Computed values

Compound	Symmetry	System	Functional	Remark	Result
a single Ag adatom at a B step (with a triangular microfacet) of Ru(0001)	-	-	DFT (PBEsol)	-	nearest-neighbor Ru distance at the step foot 2.73 Å; AIM atomic charge at the step's foot -0.04 e; Hirshfeld local magnetic moment magnitude at the bottom of the step 0.00 μB
alpha-cristobalite SiO₂ (101) surface, single silanol coverage 4.9 /nm²	-	reaction O-SiHCl2* + OH → O-SiHCl(OH)* + Cl (ligand's substitution by a radical; following O-H* + SiHCl3 → O-SiHCl2* + HCl; the grafted Si is bonded to one O of the surface), 1.63 nm² slab cell	ωB97M-V//r2SCAN+rVV10 with a CCSD(T) cluster correction	not checked against measurements	reaction energy from separated reactants to separated products -1.25 eV; ΔE_rxn from the separated reactants to the adsorbed products, prior to desorption -1.06 eV; desorption energy of the gas-phase product -0.20 eV
monoclinic zirconium(IV) oxide	P2₁/c	complex of fluorine in an interstitial position and a strontium-for-zirconium substitution, charge -3, atom: O with 3 Zr at 1.99 to 2.82 Å, 1 O at 2.41 Å, 1 Sr at 2.43 Å and 1 F at 2.44 Å, 2.4 Å from the defect	PBEsol ΔSCF on r2SCAN geometries	such values missed their lab check	O 1s core-level shift relative to the same site in the perfect crystal -1.20 eV; O 1s XPS chemical shift vs. the mean of all oxygen sites in the defect-free crystal -1.43 eV
a-In-Ga-O (cation ratio In:Ga = 1:1)	-	Ga atom (bonded to 4 O; 3.91 Å from the defect) at an O vacancy holding one H (charge -1; as H on metal; the missing O was bonded to 4 In; nearest metals In at 2.0 Å, In at 2.1 Å, In at 2.3 Å, In at 2.4 Å and In at 3.8 Å)	r2SCAN meta-GGA	not checked against measurements; a learned potential made the glass; it may ionize in a larger cell; metals trap two of the electrons, and in HSE06 such forms are almost never as stable as charge +1; without the cell's charged background, about 0.2 eV higher per unit of positive charge; with the core hole its sign may differ	initial-state chemical shift of the Ga 1s binding energy from its mean in the defect-free film -0.43 eV; initial-state ΔBE(Ga 1s) vs. the same atom without the defect -0.10 eV